Computed values

formula, symmetry, system, theory, remark, specific surface energy [J m-2]
CaAuCuGe2(100) surface, "I-4m2, no. 119", 10.6 Å film, mBEEF, doubtful: it includes the strain energy of another functional's geometry, 0.97